Calculated properties

Within r²SCAN + T-matrix and Boltzmann transport, Er at a substitutional site in diamond cubic silicon (Fd-3m) (charge +1, Er relaxed off the site, no free-carrier scattering, 1e20 defects/cm³) (remark: this method missed its lab check on dopants that give free carriers; rough, as its electronic state depends on the k-points; sensitive to a small gap between the defect's levels) is found to have a mean inverse phonon lifetime at 1 THz from the defect mass difference alone of 0.84 ns⁻¹, a mean inverse phonon lifetime at 1.5 THz from the defect mass difference alone of 6.9 ns⁻¹, a mean inverse phonon lifetime at 2 THz from the defect mass difference alone of 57 ns⁻¹, a mean inverse phonon lifetime at 3 THz from the defect mass difference alone of 220 ns⁻¹, a mean inverse phonon lifetime at 4 THz from the defect mass difference alone of 80 ns⁻¹ and a mean inverse phonon lifetime at 6 THz from the defect mass difference alone of 71 ns⁻¹.
Within DFT-r2SCAN, an In atom (with a share of the trapped electrons; neighbours O at 2.24, 2.24, 2.26, 2.32 and 2.41 Å; nearest metal In at 3.04 Å; 1.75 Å from the defect) at an O vacancy (charge 0; the missing O was bonded to 3 In; nearest metals In at 1.5 Å, In at 1.8 Å, In at 3.0 Å, In at 3.6 Å and In at 3.7 Å) in amorphous form of In2O3 (remark: not checked against measurements; a learned potential made the glass; with the core hole its sign may differ) is found to have an In 1s binding energy shift without final-state effects, relative to the In average in the defect-free film of 0.54 eV and an initial-state In 1s core-level binding energy shift relative to the same atom in the defect-free structure of 0.53 eV.